According to HSE06, HgPb$_{2}$O$_{2}$Cl$_{2}$ (space group C2/m) has a calculated band gap of 3.5 eV.

According to GLLB-SC, CaSrPb$_{2}$Se$_{4}$ (space group P2/m) has a calculated band gap of 2.7 eV.

At the PBEsol level, omega-phase titanium ([11$\bar{2}$0]–[1$\bar{1}$00] shear strain: +1.2%) shows a mean density of states in a window of roughly ±0.2 eV centred on E$_{F}$ of 0.998 states/eV per atom, a mean magnitude of the group velocity on the Fermi surface of 2.274 10⁵ m/s, an E(ε) − E(0) of 0.436 meV/atom and a τ of 0.694 GPa.

At the PET-OMat-S (machine-learned potential) level, Au$_{5}$Pu (space group P6/mmm) shows a single-crystal elastic constant C44 of 12.95 GPa, a Poisson's ratio from the Hill-averaged bulk and shear moduli of 0.395, an isotropic aggregate V$_{P}$ of 2.913 km/s, a v$_{t}$ (polycrystal) of 1.212 km/s and an elastic-constant Debye temperature T$_{D}$ of 147.6 K.

At the PET-MAD-S 1.6 (machine-learned potential) level, Pb$_{4}$GeS$_{5}$ (space group I4) shows a lowest optical phonon frequency at Γ (imaginary shown as negative) of -68.25 cm⁻¹.

At the PBEsol level, Fe3Pt2Ni5 (space group P3m1) shows a density of 11.89 g/cm3, an average nearest-neighbor distance ⟨d$_{NN}$⟩ of 2.481 Å, a unit cell dimension a of 2.585 Å, a lattice constant c of 20.54 Å and an average distance from the Pt site to its 12 nearest neighbors of 2.622 Å.

At the HSE06 level, InHF$_{2}$ (space group P6$_{3}$/mmc) shows a calculated band gap of 3.4 eV.

According to r2SCAN, Ag3Zn8 (space group C2/m) has a lowest optical phonon frequency at Γ (imaginary shown as negative) of 58.96 cm⁻¹.

According to MACE-MPA-0 (machine-learned potential), NiCuRb$_{2}$Cl$_{6}$ (space group P$\bar{3}$m1) (remark: without LO-TO splitting) has a highest Γ-point phonon frequency of 260 cm⁻¹.

At the PBEsol level, AlCo$_{7}$ (space group Fm$\bar{3}$m) (remark: without LO-TO splitting) shows a highest Γ-point phonon frequency of 390 cm⁻¹.

According to SevenNet-0 (machine-learned potential), Hf3CrN4 (space group R-3m) has a lowest optical phonon frequency at Γ (imaginary shown as negative) of 58.01 cm⁻¹.

At the PBEsol level, GaMgSiN$_{3}$ (space group Cc) shows an electron band mass of 0.30 mₑ.

According to SevenNet-0 (machine-learned potential), InFe$_{2}$N (space group P6$_{3}$/mmc) (remark: without LO-TO splitting) has a highest Γ-point phonon frequency of 164 cm⁻¹.

According to r2SCAN, Mn3Co4Sn (space group P4/mmm) has a density of 8.680 g/cm3, an average nearest-neighbor distance ⟨d$_{NN}$⟩ of 2.495 Å, a unit cell dimension a of 5.796 Å, a lattice constant c of 2.957 Å and an average distance from the Sn site to its 8 nearest neighbors of 2.592 Å.

At the PBEsol level, SnFe$_{6}$Si (space group P4/mmm) shows a mean density of states in a window of roughly ±0.2 eV centred on E$_{F}$ of 0.793 states/eV per atom, a spin polarisation of the electronic states near the Fermi level of -26.26 % and a maximum local spin moment of 2.596 Bohr magnetons.

At the LDA (VWN) level, AuCl$_{3}$ (auric chloride) (space group P2$_{1}$/c) ([001]–[010] shear strain: +1.5%) shows a calculated E$_{g}$ (direct) of 1.177 eV.